Calculated properties

Within DFT (r2SCAN), KNa2HfF8 (P2/m, no. 10) is found to have a cohesive energy E_c including the spin-orbit interaction of 4.56 eV/atom.

Hf2ON2 (P1, no. 1) was studied in DFT (r2SCAN), where its cohesive energy E_c including the spin-orbit interaction equals 7.36 eV/atom.

CaLa2Ta2N6 (I4/mmm, no. 139) was studied in DFT (r2SCAN), where its cohesive energy E_c including the spin-orbit interaction equals 6.41 eV/atom.

KPtO2 (Cmcm) was studied in DFT (r2SCAN), where its cohesive energy E_c including the spin-orbit interaction equals 3.99 eV/atom.

Cu2HfCl6 (C2/c, no. 15) was studied in r2SCAN+rVV10, where its cohesive energy E_c including the spin-orbit interaction equals 3.90 eV/atom.

TaON (I41md, no. 109) was studied in DFT (r2SCAN), where its cohesive energy E_c including the spin-orbit interaction equals 7.15 eV/atom.

Within DFT (r2SCAN), RbNaPtP2 (Cmcm, no. 63) is found to have a cohesive energy E_c including the spin-orbit interaction of 3.38 eV/atom.

Within DFT (r2SCAN), La3MnWO6S3 (P63/m, no. 176) is found to have a cohesive energy E_c including the spin-orbit interaction of 6.21 eV/atom.